crystal & functional & specific interface energy γi [J m⁻²] \\
\hline
film of Zr3Au on SiGe (001) & DFT (r2SCAN) & -0.34 \\
Pd2As on 4H-SiC(000-1) & DFT (r2SCAN) & 1.09 \\
NiB on 4H-SiC(000-1) & DFT (r2SCAN) & 1.45 \\
Cr3Si on Si(111), with segregated P & DFT (r2SCAN) & 1.23 \\
film of Ta2Si on Si (001), with In segregation & DFT (r2SCAN) & 1.49 \\
film of Pt on InAlAs2 (001) & DFT (r2SCAN) & -1.51 \\
film of TiPt8 on AlP (001) & DFT (r2SCAN) & -0.20 \\
film of NbIr3 on diamond (001) & DFT (r2SCAN) & 4.62 \\
film of Au2Ga on BeTe (001) & DFT (r2SCAN) & 0.49 \\
film of HfSi on ZnTe (001) & DFT (r2SCAN) & 1.06 \\
Ta2C on GaN(000-1) & DFT (r2SCAN) & -0.15 \\
film of VPt3 on 3C-SiC (110) & DFT (r2SCAN) & 0.90 \\